Calculated properties

| Formula | Case | Functional | Bader charge of the reacting Si atom in the activated complex [e] | Bader charge of the reacting H atom in the activated complex [e] |
|---|---|---|---|---|
| hydroxylated α-cristobalite SiO<sub>2</sub>(101) with 4.9 single silanols per nm² | etch step (*O)3SiH + H2O(g) → (*O)2SiH(OH) + *OH (H2O breaking the Si-O back bond), surface unit cell of 1.63 nm² | r2SCAN+rVV10 | 3.23 | 0.65 |